formula  symmetry  experiment  method  E_form [eV/atom]
La2NiO3F2  Cccm, no. 66  -  r2SCAN+U  -3.36
delafossite CuAlO2  R-3m  -  r2SCAN  -2.29
Ta2C  Pnnm  Ta2C (P-3m1): formation enthalpy = -203 kJ/mol, or -0.7013 eV/atom (298 K)  r2SCAN  -0.65
TaO2I  Cmcm  -  r2SCAN+rVV10  -2.37